Calculated properties

Q: What does r2SCAN-D4//ωB97X-D3(BJ) give for the gas-phase DEA process e⁻ + Ta(SH) → Ta + SH⁻ (remark: not checked against measurements; a ground state's spin is unsure; an atom's spin-orbit lowering may be too small)?
A: The thermodynamic threshold energy at 0 K is 1.41 eV.

Q: What does RPBE//r2SCAN+rVV10 give for the reaction 1/2 H2(g) → H(surface) on copper (111) surface, bare before adsorption, with 18.2 × 10¹⁴ H atoms/cm² adsorbed (cell area 0.66 nm²) (remark: r2SCAN+rVV10 missed its lab check)?
A: The average ΔE of reaction over the coverage range from zero to the present coverage is 0.06 eV and the average reaction energy from 13.7 per nm² to this coverage is 0.34 eV.